C54 TiSi2(001)/Ru(0001) coincidence interface with Mn at a substitutional Si site, area per solute atom 0.79 nm², surface unit cell ratio 1:3, rotation angle 29.9°, Ru strain 2% and 1.4%, axis convention a < b < c by r²SCAN (remark: not checked against measurements; an idealized interface, with no sites tried inside the Ru; the conductor would break within itself first) -> surface segregation energy (bulk TiSi2 substitutional site → Ru fracture face, negative if segregation is favored) -0.80 eV